DFT results

Task: estimate the DFT (PBEsol) result for Hf3B3C (space group #63).
Answer: B_0 236 GPa

Q: What does r2SCAN meta-GGA give for HfLu3As4 (space group #65)?
A: The B_0 is 98 GPa.

Task: estimate the r2SCAN meta-GGA result for AgCsO (space group #139).
Answer: B_0 25 GPa

Task: estimate the r2SCAN meta-GGA result for HfMn (space group Fd-3m).
Answer: B_0 99 GPa